formula & space group & system & theory & density of states within about 0.2 eV of the Fermi energy [states/eV per atom] \\
\hline
W2Ta & P-3m1 & (10-10) surface, 11.8 Å film & WC & 0.678 \\